- HfTaSi in Pnma, (112) surface: DFT (r2SCAN) WF 4.1 eV
- N2SiZn in Pmc2_1: hybrid DFT (HSE06) HSE06 electron DOS mass 0.34 m₀, N_v*K* (electrons, HSE06) 1, HSE06 electron effective mass along the lightest direction 0.34 m₀, HSE06 electron effective mass along the heaviest direction 0.35 m₀, min[E_CB2(k) − E_CB1(k)] for k near the CBM (HSE06) 1.98 eV, assured HSE06 conduction-band complexity factor 1
- CdSe2Sn in Pnma: DFT (PBEsol) formation enthalpy -0.5 eV/atom
- O6TlV3 in P2_1/m, (001) facet: DFT (r2SCAN) (remark: on (001), next to Tl) r2SCAN energy of H2 fragments coadsorbed on neighboring sites 1.79 eV
- Cr2IrNb3O12 in I4_1md: r2SCAN+U crystal density 6.40 g cm⁻³, energy relative to competing phases 36 meV per atom
- Al7CuGeP8S8Zn7 in Cm: hybrid DFT (HSE06) computed E_gap 1.7 eV
- CoMnSb2 in P-3m1, (10-12) facet, slab: large: learned potential, on a structure that it relaxed and DFT didn't hydrogen adsorption energy predicted by a machine-learning interatomic potential on a structure optimised by the potential rather than by DFT 0.01 eV, sulfur adsorption energy predicted by a machine-learning interatomic potential on a structure optimised by the potential rather than by DFT -1.06 eV, MLIP-predicted adsorption energy difference (H minus S) at the MLIP-optimized geometry without DFT reoptimization 1.08 eV
- CaNb2O4 in Pbcm: hybrid DFT (HSE06) computed E_gap 2.1 eV
- La2OSn in Cmcm: DFT (r2SCAN) formation enthalpy -2.1 eV/atom
- C2Mg in P4_2/mnm: HISS computed E_g (HISS) 4.29 eV, computed excess of the smallest direct bandgap over the fundamental bandgap at the HISS level 0.14 eV
- STa5 in P4/nmm: r2SCAN+rVV10 formation enthalpy -0.4 eV/atom
- Al2FeTc in Fm-3m: DFT (r2SCAN) net spin moment 0.0 μ_B/atom